Simulation summary

Crystal  Space group  System  Theory  Remark  Result
HfO2(001) (monoclinic, hydroxylated, bridging OH at 7.6 nm⁻²)  -  C atom (bonded to 3 H and O) of intact adsorbed MeOH, surface concentration Γ = 0.95 nm⁻²  r2SCAN on r2SCAN+rVV10 geometries  -  net Bader charge of the carbon atom in the ground state 0.44 e; atoms-in-molecules (AIM) charge on C with the core vacancy present and its charge counted -0.60 e; screening electrons gained by the adsorbate with the core hole (Bader count, which overstates charge transfer) 0.12
β-Ga2O3  C2/m  Be–C defect pair (Be_{Ga}–C_{O}), charge +3, on the Ga site with 6 O at 1.94 to 2.07 Å and the O site with 4 Ga at 1.87 to 2.07 Å, atom: C with 2 O at 1.30 Å and 1 Ga at 2.07 Å, part of the defect  r2SCAN meta-GGA  -  net Bader charge on C in the ground state 1.27 e
clean (111) surface of Cu2O  -  C atom (in C2H5; bonded to 2 H and C, and to O of the surface) of reacted AlEt3 (split into C4H10Al (on Cu and O) and C2H5O (with O from the slab, with no bond to the surface)), surface concentration Γ = 0.81 nm⁻²  r2SCAN on r2SCAN+rVV10 geometries  another termination may be more stable; the surface is metastable, as it has a lower form; other products may be lower; less sure, as electrons probably drifted into a level that the hole pulls down  atoms-in-molecules (AIM) charge on C with the core vacancy present and its charge counted -0.59 e; screening electrons gained by the adsorbate with the core hole (Bader count, which overstates charge transfer) 0.61
beta-Si3N4  -  C–Hf defect pair (C_{Si}–Hf_{Si}), charge 0, atom: C with 3 N at 1.35 to 1.40 Å, part of the defect  r2SCAN meta-GGA  -  net Bader charge on C in the ground state 1.62 e
H/Ru(0001) (1 ML, fcc hollow)  -  C atom (in C12H33HfN4, which has no bond to the surface; bonded to 2 H, N and C; C-N 1.50 Å, C-C 1.51 Å; one of 3 alike) of reacted Hf(NEtMe)4 (turned into C12H33HfN4 (with H from the slab, with no bond to the surface)), surface concentration Γ = 0.63 nm⁻²  r2SCAN on r2SCAN+rVV10 geometries  other products may be lower  net Bader charge of the carbon atom in the ground state 0.33 e; range of initial-state C 1s core-level shifts among like atoms (max − min) 0.50 eV
Pt(111), with a quarter layer of O in fcc hollows (2×2)  -  C atom (in C5H5; bonded to H and 2 C; one of 2 alike) of the adsorbed product of the step RuCp2 → Ru(C5H5)* + C5H5*, coverage 0.94 per nm²  r2SCAN on r2SCAN+rVV10 geometries  the program warned about the relaxation's electronic state; the product may have lower forms  net Bader charge of the carbon atom in the ground state -0.04 e; atoms-in-molecules (AIM) charge on C with the core vacancy present and its charge counted -1.25 e; screening electrons gained by the adsorbate with the core hole (Bader count, which overstates charge transfer) 0.84
clean Mo(110) surface  -  C atom (in C14H20HfO; bonded to H, 2 C and Hf; one of 3 alike) of reacted Hf(MeCp)2Me(OMe) (rearranged), surface concentration Γ = 0.65 nm⁻²  r2SCAN on r2SCAN+rVV10 geometries  other products may be lower  net Bader charge of the carbon atom in the ground state -0.20 e; atoms-in-molecules (AIM) charge on C with the core vacancy present and its charge counted -1.31 e; screening electrons gained by the adsorbate with the core hole (Bader count, which overstates charge transfer) 0.71; range of initial-state C 1s core-level shifts among like atoms (max − min) 0.08 eV
clean Al(111) surface  -  C atom (bonded to 3 H and N; one of 4 alike) of intact adsorbed SiMe2(NMe2)2, surface concentration Γ = 0.91 nm⁻²  r2SCAN on r2SCAN+rVV10 geometries  the hole is probably overscreened in this small cell  atoms-in-molecules (AIM) charge on C with the core vacancy present and its charge counted -0.83 e; screening electrons gained by the adsorbate with the core hole (Bader count, which overstates charge transfer) 0.39
a-Al2O3 (7.2 OH/nm²)  -  C atom (in C16H41N4Ta; bonded to N and 3 C) of reacted Ta(NtBu)(NEt2)3 (turned into C16H41N4Ta (with H2 from the slab, on O)), surface concentration Γ = 0.45 nm⁻²  r2SCAN on r2SCAN+rVV10 geometries  one small patch, and a learned potential made the glass; the surface is metastable, as it has a lower form; other products may be lower  net Bader charge of the carbon atom in the ground state 0.47 e; atoms-in-molecules (AIM) charge on C with the core vacancy present and its charge counted -0.67 e; screening electrons gained by the adsorbate with the core hole (Bader count, which overstates charge transfer) 0.12
CH3–Si(111) with 100% coverage of the atop sites  -  surface C atom (bonded to 3 H, and to C of the adsorbate; 0.9 Å above the adsorbate-free surface's top heavy atom) beside reacted CF2 (turned into C2H3F2 (with CH3 from the slab, on Si)), surface concentration Γ = 0.87 nm⁻²  r2SCAN on r2SCAN+rVV10 geometries  other products may be lower  net Bader charge of the carbon atom in the ground state 0.00 e; atoms-in-molecules (AIM) charge on C with the core vacancy present and its charge counted -1.15 e
clean (110) surface of InAs  -  C atom (in C2H6N; bonded to 3 H and N; one of 2 alike) of the adsorbed product of the step SiMe3(NMe2) → SiMe3* + NMe2*, surface concentration Γ = 0.64 nm⁻²  r2SCAN on r2SCAN+rVV10 geometries  the product may have lower forms  net Bader charge of the carbon atom in the ground state 0.35 e; atoms-in-molecules (AIM) charge on C with the core vacancy present and its charge counted -0.77 e; screening electrons gained by the adsorbate with the core hole (Bader count, which overstates charge transfer) 0.22
h-BN  P6_3/mmc  C–Mg defect pair (C_{B}–Mg_{B}), at the measured lattice, charge 0, atom: C with 3 N at 1.30 to 1.41 Å, part of the defect  r2SCAN meta-GGA  -  net Bader charge on C in the ground state 1.66 e
clean CoSi2(111) surface with Si–Co–Si trilayer termination  -  C atom (bonded to 3 H and N; C-N 1.49 Å; one of 5 alike) of intact adsorbed Al(NMe2)3, surface concentration Γ = 0.91 nm⁻²  r2SCAN on r2SCAN+rVV10 geometries  -  net Bader charge of the carbon atom in the ground state 0.28 e; atoms-in-molecules (AIM) charge on C with the core vacancy present and its charge counted -0.82 e; screening electrons gained by the adsorbate with the core hole (Bader count, which overstates charge transfer) 0.40; range of initial-state C 1s core-level shifts among like atoms (max − min) 0.40 eV
clean In2O3(111) (bixbyite, space group Ia-3)  -  C atom (bonded to H, O and 2 C) of intact adsorbed iPrOH, surface concentration Γ = 0.56 nm⁻²  r2SCAN on r2SCAN+rVV10 geometries  -  net Bader charge of the carbon atom in the ground state 0.54 e; atoms-in-molecules (AIM) charge on C with the core vacancy present and its charge counted -0.58 e; screening electrons gained by the adsorbate with the core hole (Bader count, which overstates charge transfer) 0.14
clean Co(0001) surface  -  C atom (bonded to O and Co, and to 3 Co of the surface; one of 2 alike) of intact adsorbed CoCp(CO)2, surface concentration Γ = 1.19 nm⁻²  r2SCAN on r2SCAN+rVV10 geometries  -  net Bader charge of the carbon atom in the ground state 0.43 e; atoms-in-molecules (AIM) charge on C with the core vacancy present and its charge counted -0.28 e; screening electrons gained by the adsorbate with the core hole (Bader count, which overstates charge transfer) 1.07
clean W(110) surface  -  C atom (bonded to 2 H, C and Ga, and to W of the surface; one of 3 alike) of intact adsorbed GaEt3, surface concentration Γ = 0.88 nm⁻²  r2SCAN on r2SCAN+rVV10 geometries  at best metastable, as a reacted form is lower  net Bader charge of the carbon atom in the ground state -0.43 e; atoms-in-molecules (AIM) charge on C with the core vacancy present and its charge counted -1.20 e; screening electrons gained by the adsorbate with the core hole (Bader count, which overstates charge transfer) 0.60; range of initial-state C 1s core-level shifts among like atoms (max − min) 0.12 eV
(101)-oriented α-cristobalite SiO2 with a single-silanol surface concentration of 4.9 × 10¹⁴ cm⁻²  -  C atom (in a molecule with no bond to the surface; bonded to 3 H and N; one of 8 alike) of intact adsorbed Zr(NMe2)4, surface concentration Γ = 0.61 nm⁻²  r2SCAN on r2SCAN+rVV10 geometries  at best metastable, as a reacted form is lower  net Bader charge of the carbon atom in the ground state 0.39 e; atoms-in-molecules (AIM) charge on C with the core vacancy present and its charge counted -0.75 e; screening electrons gained by the adsorbate with the core hole (Bader count, which overstates charge transfer) 0.05; range of initial-state C 1s core-level shifts among like atoms (max − min) 0.52 eV
hydroxylated hexagonal La2O3(0001), with 10.0 OH per nm²  -  C atom (in C4H13N2OTi; bonded to 3 H and N; one of 4 alike) of the adsorbed product of the step O-Ti(NMe2)3* + H2O → O-Ti(NMe2)2(OH)* + HNMe2 (earlier: Ti(NMe2)4 binds at O-H and loses NMe2 as HNMe2), coverage 0.83 per nm²  r2SCAN on r2SCAN+rVV10 geometries  one of several forms of this termination; the surface is metastable, as it has a lower form; the product may have lower forms  net Bader charge of the carbon atom in the ground state 0.39 e; range of initial-state C 1s core-level shifts among like atoms (max − min) 0.30 eV
clean (110) surface of InP  -  C atom (bonded to 3 H and N; one of 8 alike) of intact adsorbed Hf(NMe2)4, surface concentration Γ = 0.68 nm⁻²  r2SCAN on r2SCAN+rVV10 geometries  -  net Bader charge of the carbon atom in the ground state 0.31 e; atoms-in-molecules (AIM) charge on C with the core vacancy present and its charge counted -0.80 e; screening electrons gained by the adsorbate with the core hole (Bader count, which overstates charge transfer) 0.18; range of initial-state C 1s core-level shifts among like atoms (max − min) 0.45 eV
(0001)-oriented wurtzite-phase ZnO, surface-hydroxylated to 5.6 bridging OH groups/nm²  -  C atom (in C6H15InN; bonded to 2 H, N and C) of the adsorbed product of the step O-H* + InMe2(dmp) → O-InMe(dmp)* + CH4 (dmp = 3-dimethylaminopropyl), surface concentration Γ = 0.92 nm⁻²  r2SCAN on r2SCAN+rVV10 geometries  the slab has an unscreened polarization field; the product may have lower forms  net Bader charge of the carbon atom in the ground state 0.39 e; atoms-in-molecules (AIM) charge on C with the core vacancy present and its charge counted -0.74 e; screening electrons gained by the adsorbate with the core hole (Bader count, which overstates charge transfer) 0.13
hydroxylated rutile SnO2(110) slab, 4.7 terminal OH and 4.7 μ-OH per nm²  -  C atom (in C4H10Ga; bonded to 3 H and C; one of 2 alike) of the adsorbed product of the step O-H* + GaEt3 → O-GaEt2* + C2H6, surface concentration Γ = 0.78 nm⁻²  r2SCAN on r2SCAN+rVV10 geometries  the product may have lower forms  net Bader charge of the carbon atom in the ground state 0.03 e; atoms-in-molecules (AIM) charge on C with the core vacancy present and its charge counted -1.07 e; screening electrons gained by the adsorbate with the core hole (Bader count, which overstates charge transfer) 0.10; range of initial-state C 1s core-level shifts among like atoms (max − min) 0.24 eV
Ir(111) surface with a 1/4 ML (2×2) oxygen overlayer in fcc hollow sites  -  C atom (in CO; bonded to O, and to Ir of the surface) of reacted Cr(CO)6 (split into C4CrO4 (on Ir), CO2 (with O from the slab, with no bond to the surface) and CO (on Ir)), surface concentration Γ = 0.98 nm⁻²  r2SCAN on r2SCAN+rVV10 geometries  other products may be lower  net Bader charge of the carbon atom in the ground state 0.99 e; atoms-in-molecules (AIM) charge on C with the core vacancy present and its charge counted 0.29 e; screening electrons gained by the adsorbate with the core hole (Bader count, which overstates charge transfer) 1.11
ZrO2(-111) (monoclinic, hydroxylated, bridging OH at 4.5 nm⁻²)  -  C atom (bonded to 3 H and C) of intact adsorbed RuCpEt(CO)2, surface concentration Γ = 0.75 nm⁻²  r2SCAN on r2SCAN+rVV10 geometries  -  net Bader charge of the carbon atom in the ground state 0.03 e; atoms-in-molecules (AIM) charge on C with the core vacancy present and its charge counted -1.06 e; screening electrons gained by the adsorbate with the core hole (Bader count, which overstates charge transfer) 0.06
clean C54-TiSi2(001)  -  C atom (in C6H18HfN3; bonded to 3 H and N; C-N 1.45 Å) of reacted HfCp(NMe2)3 (split into C6H18HfN3 (on Si and Ti) and C5H5 (on Ti)), surface concentration Γ = 0.64 nm⁻²  r2SCAN on r2SCAN+rVV10 geometries  the thin slab distorts; the surface is metastable, as it has a lower form; other products may be lower  net Bader charge of the carbon atom in the ground state 0.35 e